Computed values

Calculations on parallel-stacked bilayer MoS$_{2}$ along the AbA BcB → AbA CaC sliding path (ε$_{xx}$ = ε$_{yy}$ = +1%, atomic planes listed from the bottom, A/B/C for anions and a/b/c for cations) with r2SCAN+rVV10 (remark: not checked against measurements) yield a Frenkel-Kontorova shear soliton energy of 0.902 eV/nm, a tensile domain-wall energy per unit length in the FK model of 1.474 eV/nm and a Frenkel–Kontorova soliton width for a tensile wall of 6.50 nm.
Calculations on parallel-stacked bilayer WSe$_{2}$ along the AbA BcB → AbA CaC sliding path (at 0.5 GPa vertical pressure, sites listed from the bottom up, capitals for anions) with r2SCAN+rVV10 (remark: not checked against measurements) yield a Frenkel-Kontorova shear soliton energy of 0.995 eV/nm, a tensile domain-wall energy per unit length in the FK model of 1.570 eV/nm and a Frenkel–Kontorova soliton width for a tensile wall of 6.36 nm.
Calculations on a parallel-aligned BN homobilayer undergoing in-plane interlayer translation from Ab Bc to Ab Ca registry (ε$_{xx}$ = ε$_{yy}$ = +1%, atomic planes listed from the bottom, A/B/C for anions and a/b/c for cations) with rev-vdW-DF2 (remark: not checked against measurements; sensitive to the choice of valence shells) yield a Frenkel-Kontorova shear soliton energy of 0.708 eV/nm, a tensile domain-wall energy per unit length in the FK model of 1.114 eV/nm and a Frenkel–Kontorova soliton width for a tensile wall of 10.75 nm.
With r2SCAN+rVV10, we obtain for parallel-stacked bilayer H-MoTe$_{2}$ sliding from AbA BcB to AbA CaC (ε$_{xx}$ = ε$_{yy}$ = +1%, atomic planes listed from the bottom, A/B/C for anions and a/b/c for cations) (remark: not checked against measurements) a Frenkel-Kontorova shear soliton energy of 0.822 eV/nm, a tensile domain-wall energy per unit length in the FK model of 1.330 eV/nm and a Frenkel–Kontorova soliton width for a tensile wall of 5.65 nm.
Calculations on a parallel bilayer of MoSe2 sliding from AbA BcB to AbA CaC stacking (under a vertical pressure of 0.5 GPa, sites lettered from the bottom, anions in capitals) with optB86b-vdW (remark: not checked against measurements; sensitive to the choice of valence shells) yield a Frenkel-Kontorova shear soliton energy of 0.995 eV/nm, a tensile domain-wall energy per unit length in the FK model of 1.590 eV/nm and a Frenkel–Kontorova soliton width for a tensile wall of 5.51 nm.
Calculations on AP-stacked bilayer ZrSe$_{2}$ along the sliding path from AbC AcB to AbC BaC (at 4 GPa vertical pressure, sites listed from the bottom up, capitals for anions) with rev-vdW-DF2 (remark: not checked against measurements; sensitive to the choice of valence shells) yield a Frenkel-Kontorova shear soliton energy of 1.029 eV/nm, a tensile domain-wall energy per unit length in the FK model of 1.615 eV/nm and a Frenkel–Kontorova soliton width for a tensile wall of 4.08 nm.
Calculations on AP-stacked bilayer HfSe$_{2}$ along the sliding path from AbC AcB to AbC BaC (ε$_{xx}$ = ε$_{yy}$ = +2%, atomic planes listed from the bottom, A/B/C for anions and a/b/c for cations) with optB86b-vdW (remark: not checked against measurements; sensitive to the choice of valence shells) yield a Frenkel-Kontorova shear soliton energy of 0.632 eV/nm, a tensile domain-wall energy per unit length in the FK model of 0.967 eV/nm and a Frenkel–Kontorova soliton width for a tensile wall of 6.69 nm.
Calculations on parallel-stacked bilayer WS$_{2}$ along the AbA BcB → AbA CaC sliding path (registry given bottom first, anions in caps) with r2SCAN+rVV10 (remark: not checked against measurements) yield a Frenkel-Kontorova shear soliton energy of 0.956 eV/nm, a tensile domain-wall energy per unit length in the FK model of 1.533 eV/nm and a Frenkel–Kontorova soliton width for a tensile wall of 7.26 nm.
Calculations on an antiparallel bilayer of PtSe2 sliding from AbC AcB to AbC BaC stacking (at +4% biaxial strain, sites lettered from the bottom, anions in capitals) with optB86b-vdW (remark: not checked against measurements; sensitive to the choice of valence shells) yield a Frenkel-Kontorova shear soliton energy of 0.992 eV/nm, a tensile domain-wall energy per unit length in the FK model of 1.541 eV/nm and a Frenkel–Kontorova soliton width for a tensile wall of 4.26 nm.
With r2SCAN+rVV10, we obtain for parallel bilayer InSe sliding from the AbbA BccB to the AbbA CaaC configuration (at 1 GPa vertical pressure, sites listed from the bottom up, capitals for anions) (remark: not checked against measurements) a Frenkel-Kontorova shear soliton energy of 0.822 eV/nm, a tensile domain-wall energy per unit length in the FK model of 1.383 eV/nm and a Frenkel–Kontorova soliton width for a tensile wall of 4.78 nm.
With r2SCAN+rVV10, we obtain for monolayer α-In$_{2}$Se$_{3}$ (tetrahedral side down) sliding over monolayer α-In$_{2}$Se$_{3}$ (tetrahedral side up) from the AcBbA BcCaB to the AcBbA CaAbC configuration (ε$_{xx}$ = ε$_{yy}$ = +2%, atomic planes listed from the bottom, A/B/C for anions and a/b/c for cations) (remark: not checked against measurements; a layer's own planes slip at some shifts, so it may keep its form only by symmetry) a Frenkel-Kontorova shear soliton energy of 0.695 eV/nm, a tensile domain-wall energy per unit length in the FK model of 1.237 eV/nm and a Frenkel–Kontorova soliton width for a tensile wall of 6.07 nm.
Calculations on AP-stacked bilayer HfS$_{2}$ along the sliding path from AbC AcB to AbC BaC (registry given bottom first, anions in caps) with DFT-LDA (remark: not checked against measurements) yield a Frenkel-Kontorova shear soliton energy of 0.638 eV/nm, a tensile domain-wall energy per unit length in the FK model of 0.993 eV/nm and a Frenkel–Kontorova soliton width for a tensile wall of 7.73 nm.